{"compound": "SnSi3C2Ge2", "space_group": "Pmm2", "system": "+0.75% uniaxial strain along [010]", "method": "DFT-PBE", "density of states N(E) averaged over approximately E_F ± 0.2 eV [states/eV per atom]": 0.332}
{"compound": "PtCu4", "space_group": "R-3m", "method": "WC", "density of states N(E) averaged over approximately E_F ± 0.2 eV [states/eV per atom]": 0.329}
{"compound": "Sr₂TiBiO₆", "space_group": "No. 123", "system": "on the lattice of Sr2TiNbO6", "method": "DFT-PBE", "density of states N(E) averaged over approximately E_F ± 0.2 eV [states/eV per atom]": 0.081}
{"compound": "ordered Zr₀.₅Ti₀.₅Si₂", "space_group": "No. 22", "system": "+0.8% biaxial strain in the (010) plane", "method": "DFT (r2SCAN)", "density of states N(E) averaged over approximately E_F ± 0.2 eV [states/eV per atom]": 0.334, "strain energy [meV/atom]": 2.464, "⟨σ_∥⟩ (tension positive) [GPa]": 3.254}